{"compound": "CsAuBr₂Cl", "space_group": "Cm, No. 8", "system": "biaxially strained by -1% in the (100) plane", "method": "HSE06@PBE", "remark": "doubtful: the step to a band edge, which was taken from another method's bands, may not hold here", "calculated minimum direct energy gap [eV]": 0.557}
{"compound": "CdSnS₃", "system": "nanosheet, +1.5% in-plane biaxial strain", "method": "r²SCAN", "remark": "doubtful", "work function Φ [eV]": 6.85}
{"compound": "FeNiBi2O8", "space_group": "Imm2", "method": "PBE+U", "magnetization M [μB per atom]": 0.51}
{"compound": "chalcopyrite CdSiAs2", "space_group": "I-42d", "method": "LDA", "effective mass of electrons [m0]": 0.04}
{"compound": "SrAuAs", "space_group": "P63/mmc", "system": "-3% biaxial strain in the (10-10) plane", "method": "vdW-DF-C09", "remark": "without LO-TO splitting", "ω_max(Γ) [cm^-1]": 197}
{"compound": "HfReS₂Se₂", "space_group": "P6̄m2, No. 187", "system": "keeping the MoReS₂Se₂ lattice", "method": "r²SCAN", "calculated band gap [eV]": 0.00}
{"compound": "IrCuAl₃", "space_group": "P3m1, No. 156", "system": "keeping the CoCuAl₃ lattice", "method": "SCAN", "D(E) averaged from about 0.2 eV below to about 0.2 eV above EF [states/eV per atom]": 0.182}
{"compound": "Ca₂ScTaO₆", "space_group": "I4/m, No. 87", "method": "PBE", "remark": "doubtful", "effective mass of electrons [m0]": 0.91}